With DFT-r2SCAN, we obtain for Y<sub>2</sub>AgGe<sub>2</sub> (P4/mbm, #127) a wavelength (dip in reflectance) of 690 nm and a reflectance (dip in reflectance) of 39 %. With DFT-r2SCAN, we obtain for CePt<sub>2</sub>B (P6<sub>2</sub>22, #180) a mean interband ε2 from 800 to 2500 nm of 35. Calculations on KCuNpS<sub>3</sub> (Cmcm, #63) with DFT-r2SCAN yield an elastic constant (C44) of 5.5 GPa, an elastic constant (C55) of 34.2 GPa and an elastic constant (C66) of 19.3 GPa. With DFT-r2SCAN, we obtain for BaZn<sub>2</sub>Ge<sub>2</sub> (I4/mmm, #139) an electrons per atom (filled shells, Ge 4p) of 3.8 and a band centre from the Fermi level (filled shells, Ge 4p) of -2.93 eV.